Calculated properties

crystal, space group, case, method, Si p contribution to the monolayer valence band maximum [%], relative F-s weight at the conduction band edge of the isolated layer [%], monolayer CBM F(p) fraction [%], relative H-s weight at the conduction band edge of the isolated layer [%], relative Mg-s weight at the conduction band edge of the isolated layer [%], relative Si-s weight at the conduction band edge of the isolated layer [%]
MgSiH2F8, P-1, orbitals: F H Mg Si, r²SCAN+rVV10, 0.0, 15, 4, 17, 35, 10